Computed values

Compound & Theory & Remark & Thermodynamic threshold energy at 0 K [eV] \\
\hline
the gas-phase dissociative electron attachment e⁻ + Hf(NH2) → Hf + NH2⁻ & CCSD(T)//ωB97X-D3(BJ) & not checked against measurements; an atom's spin-orbit lowering may be too small & 3.73 \\
the gas-phase dissociative ionization e⁻ + WO(NMe2) → W(NMe2) + O⁺ + 2 e⁻ & ωB97M-V//ωB97X-D3(BJ) & not checked against measurements & 20.92 \\